Calculated properties

With DFT (r2SCAN), we obtain for Ba4SrFe3O12 (Im-3m) a Curie temperature of 430 K, a T$_{MF}$ of 620 K, a Curie-Weiss temperature θ$_{CW}$ of 620 K and a magnon bandwidth of 163 meV. Calculations on La$_6$CBi$_2$N (Fm$\bar{3}$m) with r2SCAN+rVV10 yield a Bi 6s orbital occupancy per atom of 1.6, a centre of gravity of the occupied Bi 6s states with respect to the Fermi energy of -11.21 eV, a Bi 6p orbital occupancy per atom of 3.6, a centre of gravity of the occupied Bi 6p states with respect to the Fermi energy of -2.87 eV, a N 2p orbital occupancy per atom of 3.9 and a centre of gravity of the occupied N 2p states with respect to the Fermi energy of -3.29 eV. Calculations on sanguite (KCuCl3) (P21/c) with hybrid DFT (HSE06) yield a max abs(m) in Cu atomic spheres of 0.65 Bohr magnetons. With r2SCAN+rVV10, we obtain for Rb2BaO2 (P21/c) an elastic stiffness C44 of 8.7 GPa, an elastic stiffness C55 of 7.6 GPa, an elastic stiffness C66 of 7.5 GPa, an elastic stiffness C15 of -2.6 GPa, an elastic stiffness C25 of 0.5 GPa and an elastic stiffness C35 of 1.0 GPa.